{"compound": "Ba1 F6 Mg1", "space_group": "#12", "method": "r2SCAN", "minimum Mg–F interatomic distance [Å]": 1.90, "F–F nearest-neighbor distance [Å]": 1.97, "minimum Ba–F interatomic distance [Å]": 2.61}
{"compound": "Co1 Pd5 Pt6", "space_group": "#71", "method": "r2SCAN", "minimum Pd–Pt interatomic distance [Å]": 2.70, "minimum Co–Pt interatomic distance [Å]": 2.72, "Pd–Pd nearest-neighbor distance [Å]": 2.73, "Pt–Pt nearest-neighbor distance [Å]": 2.74}
{"compound": "B2 Ca1 La1 Pd8", "space_group": "#191", "method": "r2SCAN", "minimum Pd–B interatomic distance [Å]": 2.18, "Pd–Pd nearest-neighbor distance [Å]": 2.74, "minimum La–Pd interatomic distance [Å]": 3.12, "minimum Ca–Pd interatomic distance [Å]": 3.16}
{"compound": "In3 Mg2 Rh1", "space_group": "#51", "method": "r2SCAN", "minimum Mg–Rh interatomic distance [Å]": 2.68, "minimum Rh–In interatomic distance [Å]": 2.73}
{"compound": "K1 Na1 Np1 O3", "space_group": "#11", "method": "r2SCAN", "minimum Np–O interatomic distance [Å]": 2.07, "minimum Na–O interatomic distance [Å]": 2.38, "minimum K–O interatomic distance [Å]": 2.64}
{"compound": "Cu1 In1 Zr2", "space_group": "#139", "method": "r2SCAN", "minimum Zr–Cu interatomic distance [Å]": 2.74, "minimum Cu–In interatomic distance [Å]": 2.79, "Zr–Zr nearest-neighbor distance [Å]": 3.13}
{"compound": "F8 Rb1 Ta1 Tl2", "space_group": "#10", "method": "r2SCAN", "minimum Ta–F interatomic distance [Å]": 1.90, "minimum Tl–F interatomic distance [Å]": 2.44, "minimum Rb–F interatomic distance [Å]": 2.80}
{"compound": "Ga4 Ge2 La1 Rh1", "space_group": "#123", "method": "r2SCAN", "Ge–Ge nearest-neighbor distance [Å]": 2.40, "minimum Rh–Ga interatomic distance [Å]": 2.55, "minimum La–Ge interatomic distance [Å]": 3.33}
{"compound": "F3 Li3 Ni1 O1", "space_group": "#123", "method": "r2SCAN+U", "minimum Li–F interatomic distance [Å]": 1.96, "minimum Ni–O interatomic distance [Å]": 2.03}
{"compound": "Au1 Na1 Se3 U1", "space_group": "#63", "method": "r2SCAN+rVV10", "minimum Au–Se interatomic distance [Å]": 2.55, "minimum U–Se interatomic distance [Å]": 2.87, "minimum Na–Se interatomic distance [Å]": 3.11}
{"compound": "CoPS", "space_group": "P213", "method": "r2SCAN", "minimum P–S interatomic distance [Å]": 2.15, "minimum Co–P interatomic distance [Å]": 2.25}
{"compound": "Mo1 O6 Tm2", "space_group": "#15", "method": "r2SCAN", "minimum Mo–O interatomic distance [Å]": 1.78, "minimum Tm–O interatomic distance [Å]": 2.13}